compound  case  functional  remark  log10(A/s⁻¹) at 25 °C (ZPE term included in A)  log10(A/s⁻¹) at 400 °C (ZPE term included in A)  log10(A/s⁻¹) at 900 °C (ZPE term included in A)
non-crystalline Nb₂O₅  reaction Nb-O + NH3 → Nb-NH2 + H-O of one molecule with one Nb-O bond, breaking one 1.84 Å bond, chosen for its low saddle-point energy, between an attacked Nb with 5 O ligands and a leaving O linking 2 Nb at an angle of 132°  transition-state theory on r²SCAN+rVV10  not checked against measurements; a learned potential made the glass; other bonds change too; no tunnelling or back reaction  15.0  13.7  13.3